Within GW (G₀W₀@r2SCAN), YScO3 (Pnma) (-3% uniaxial strain along [001], other dimensions held) is found to have an onset of strong absorption (10 per μm) of 7.233 eV, a reflectance at 589 nm of 10.72 %, a refractive index at 589 nm of 1.973, an extinction coefficient at 589 nm of 0.000, a refractive index at 193 nm of 2.387 and an extinction coefficient at 193 nm of 0.000.

Rb2VCl2Br4 (I4/mmm) (spins up-up-down) was studied in sX-LDA, where its largest spin moment on one atom equals 1.291 μB.

Within HSE06 hybrid DFT, GdZnSi (P6̄m2, No. 187) is found to have a volume of 20.3 Å³ per atom.

CaMg₂Ge₂ (I4/mmm, No. 139) was studied in OFR2, where its density of states within about 0.2 eV of the Fermi level equals 0.318 states/eV per atom.